Compound & Space group & System & Theory & Remark & Result \\
\hline
ZnGa2S4 & P-42m & Li on Zn's site & r2SCAN with HSE06 band edges & further charges may be stable & number of unpaired spins in charge state 0 1; number of unpaired spins in charge state -1 0.00 \\
Sr7Zr(BO3)6 & R-3 & B vacancy & r2SCAN with HSE06 band edges & - & number of unpaired spins in charge state +2 1; number of unpaired spins in charge state +1 0.00; number of unpaired spins in charge state 0 1; number of unpaired spins in charge state -1 0.00; number of unpaired spins in charge state -3 0.00 \\
C7H6N4Zn & C2/c & H vacancy, site 8f at 0.01 0.24 0.88 & r2SCAN+rVV10 with HSE06 band edges & - & number of unpaired spins in charge state +1 0.00; number of unpaired spins in charge state 0 1; number of unpaired spins in charge state -1 0.00 \\
stannite-type copper zinc tin sulphide & - & $\mathrm{Zn_{Sn}}$ & r2SCAN with HSE06 band edges & further charges may be stable & number of unpaired spins in charge state -1 1; number of unpaired spins in charge state -2 0.00 \\